DFT results

- SrCoO₆Br (space group P312), uniaxial strain ∥ [0001]: +0.5%: PBEsol (remark: without LO-TO splitting) highest optical phonon frequency at Γ 692 cm-1
- AuAl (space group Pnma): r2SCAN lattice parameter along the a axis 6.176 Å, b lattice parameter 3.547 Å, c-axis length 6.298 Å, mass density 10.78 g/cm³, average nearest-neighbor distance 2.592 Å; vs lab value: AuAl (distorted MnP (B31) type, P21/m): density 11 g/cm³ (X-ray density, Guinier X-ray diffraction)